Simulation summary

bare rutile TiO2(110), surface O atom (bonded to 2 Ti, and to Hf of the adsorbate; level with the adsorbate-free surface's top heavy atom; one of 2 alike) beside the adsorbed product of the step Hf(NMe2)4 → Hf(NMe2)3* + NMe2*, coverage 0.87 per nm² / r²SCAN+rVV10 (remark: the product may have lower forms) / shortest bond length O-Ti: 1.91 Å / longest bond length O-Ti: 2.01 Å / bond length O-Hf (to the adsorbate): 2.19 Å